When Ti substituting for Ni at the Σ3 (111)[1-10] symmetric tilt grain boundary in CsCl-type NiAl (1.76 solute atoms per nm²) is calculated with r2SCAN, the min. Ti-Al interatomic distance, d_min is 2.60 Å, the min. Ti-Ni interatomic distance, d_min is 2.64 Å, the Bader charge of the Ti solute is 1.10 e and the change in grain boundary normal expansion with respect to the clean boundary is 0.07 Å.